[HISS] F added to a threefold-coordinated C atom (bonded to three Si) near the 4H-SiC(11-20)–SiO2 interface, Δz = 0.9 Å into 4H-SiC from interface 2 (remark: one site in one model; shallow levels aren't counted; a lower structure may be missing; the passivant doesn't stay bonded at the defect; the defect moves or rebonds away from this site; its rebonding leaves an atom further out short of a bond; its depth differs with its charge): equilibrium defect charge at E_F − E_V = 0, referenced to the 4H-SiC valence band = 0.00 e, most stable charge state when E_F lies at the CBM of 4H-SiC = -2 e